DFT results

We ran TM on ScAuGa [Imm2] (remark: doubtful: it includes the strain energy of another functional's geometry) and found that its energy relative to the P-6m2 phase is -12.08 meV per atom.
When BiAuSr [P4/nmm] is calculated with r2SCAN+SOC (remark: doubtful: it includes the strain energy of another functional's geometry), the energy relative to the P-6m2 phase is 79.81 meV per atom.
When ZrHfN₂ [R-3m] is calculated with DFT-LDA (remark: doubtful: it includes the strain energy of another functional's geometry), the energy relative to the P-6m2 phase is -45.90 meV per atom.
We ran DFT-LDA on CdMgSe₂ [R-3m] and found that its energy relative to the P-6m2 phase is -38.60 meV per atom.